DFT results

1. SnMg2La3 [Cmmm, #65]: r2SCAN 44 component of the elastic stiffness tensor in Voigt notation 35.2 GPa, 55 component of the elastic stiffness tensor in Voigt notation 34.4 GPa, 66 component of the elastic stiffness tensor in Voigt notation 10.2 GPa